With DFT-PBEsol, we obtain for neutral interstitial platinum (Ptᵢ) in PtS [P4₂/mmc] (in-plane strain: +1.5% biaxial, plane: (001), cell size: 32 atoms, μ_Pt at the Pt-rich limit) an energy of formation of 3.0 eV.
With DFT-HSE06, we obtain for Lu₂MoO₆(101) surface [I4̄2m] (15.4 Å slab) a calculated electronic band gap of 4.7 eV.